r2SCAN+D3(BJ) run on GaInSSe [P63mc, no. 186], two-dimensional structure, 1L (remark: doubtful) finished: electron affinity (EA) = 4.31 eV
rev-vdW-DF2 run on Al10MoNb [R-3, no. 148] (remark: doubtful: it includes the strain energy of another functional's geometry) finished: ΔHf = -0.23 eV per atom
PBE+D3(BJ) run on Sn2S3Se [Cm, no. 8], two-dimensional structure, 2 ML finished: cleavage energy = 0.35 J m⁻²
GFN1-xTB (tight binding) run on Al2Ga2InP5 [Pm, no. 6] finished: bulk modulus B = 71 GPa
PBEsol run on BiSbSeTe2 [Cm, no. 8] finished: average volume per atom = 30.6 Å³ per atom
PBE run on (1 1 0) Al2CoRu surface [P4/mmm, no. 123], film thickness 10.3 Å finished: DOS within ~0.2 eV of EF = 0.809 states/eV per atom
MACE-MPA-0+D3(BJ) (machine-learned potential) run on Mg3Be2O5 [Imm2, no. 44] finished: ΔHf = -2.75 eV per atom
PBE run on Ti2Nb2C3N [I4/mmm, no. 139] finished: DOS within ~0.4 eV of EF = 0.329 states/eV per atom
PBE run on CuPt-ordered Ga2PAs, neutral Ga self-interstitial, pure-element reservoirs, 28-atom supercell (remark: doubtful) finished: E_f = 2.97 eV
rVV10 run on manganese selenophosphate (MnPSe3) [C2/m, no. 12], two-dimensional structure, 2 ML (remark: not the ground state) finished: E_vac − EF = 5.03 eV
r2SCAN run on WMo, (001) film, about 9 Å thick ({110} on the underlying cubic axes), with Nb for the outermost Mo finished: DOS within ~0.2 eV of EF = 0.664 states/eV per atom
PBE run on (1 1 0) SnGeSSe surface [Pmc21, no. 26], film thickness 8.8 Å (remark: doubtful: it includes the strain energy of another functional's geometry) finished: surface energy σ = 0.30 J m⁻²
PBE run on Pd2Zn [Pnma], neutral Pd-on-Zn antisite, 24-atom cell finished: average nearest-neighbor outward relaxation at the defect site = 0.040 Å, maximum atomic displacement in the host lattice = 0.101 Å
PBEsol run on Al3CuAg2 [P3m1, no. 156], neutral H in an interstitial position, 24-atom host supercell finished: DOS within ~0.4 eV of EF = 0.292 states/eV per atom
LDA run on Ru4GeSi3 [R3, no. 146], neutral Ge vacancy, 32-atom host supercell finished: calculated occupied-unoccupied gap = 0.000 eV
r2SCAN run on iron diiodide (FeI2), Ga dopant on a Fe site in a sheet, 25% Ga-doped, at an in-plane biaxial strain of +0.5% (remark: not the ground state) finished: E_vac − EF = 5.05 eV
PBE run on epsilon-Ti2N [P42/mnm], (100) surface, 12.3 Å film finished: E_vac − EF = 2.96 eV
PET-OMAD-S (machine-learned potential) run on Ga5AlIn2N2As6 [Cm, no. 8] finished: Voigt–Reuss–Hill shear modulus = 38.50 GPa, Hill-averaged Young's modulus = 98.71 GPa, maximum phonon frequency at Γ (simulation cell) = 622.7 cm⁻¹, formation energy referenced to the Pmm2 phases of InGa3NAs3 and InAl3NAs3 = -8.041 meV per atom
PET-OMat-S (machine-learned potential) run on iron monoboride (FeB) [Cmcm, no. 63], (0 0 1) slab, film thickness 5.9 Å finished: surface energy σ = 3.03 J m⁻²
PBEsol run on zinc monosulfide (ZnS) [Cm, no. 8], neutral S vacancy (site 5 of 5), 30-atom host supercell finished: average nearest-neighbor outward relaxation at the defect site = -0.259 Å, maximum atomic displacement in the host lattice = 0.517 Å
LDA run on In3GaTe4 [I-42m], (100) surface, 12.3 Å film finished: mean nearest-neighbor separation = 2.829 Å, geometric slab thickness excluding atomic radii = 11.09 Å, minimum nearest-neighbour distance = 2.602 Å
PBEsol run on TaSi4C5 [P3m1] finished: DOS within ~0.4 eV of EF = 0.217 states/eV per atom
PBE+U run on NiO [R-3m], Sb substituting for Ni, 1 in 14 (remark: doubtful: the moment doesn't fit the electron count, so bands are partly filled on this k-mesh) finished: net spin magnetisation per cell = 1.23 μ_B, maximum local spin moment = 1.666 μ_B
WC run on GaAl3PAs3 [Cm], (010) surface, 8.0 Å film finished: ionisation energy = 5.38 eV
PW91 run on InScN2 [P4/mmm, no. 123] finished: bulk modulus B = 182 GPa
PBEsol run on (0 0 1) Hg2P3Cl surface [C2/c, no. 15], film thickness 11.2 Å finished: electron affinity (EA) = 4.81 eV
HSE06@PBE run on (0 1 0) SnSi5 surface [Imm2, no. 44], H-terminated 17.8 Å slab finished: ionisation energy = 4.60 eV
PBE run on MnCoFe2 [P4/mmm, no. 123] finished: magnetic moment = 1.86 μB per atom
PET-MAD-S 1.6 (machine-learned potential) run on Bi2Sb2SeSTe4, sheet finished: enthalpy of mixing from the two-dimensional end members BiSbSeTe2 and BiSbSTe2 of the same structure type = 1.561 meV per atom
PBE run on NbTa7C8 [C2/m, no. 12] finished: lattice constant a = 20.77 Å, lattice parameter b = 3.163 Å, cell parameter along the c axis = 5.483 Å
PBEsol run on LiBSiO4 [I-4, no. 82], neutral O self-interstitial, 35-atom host supercell finished: maximum atomic displacement in the host lattice = 0.391 Å
PW91 run on (11-20) GaInTe2 surface [R-3m, no. 166], film thickness 4.2 Å finished: calculated bandgap = 0.61 eV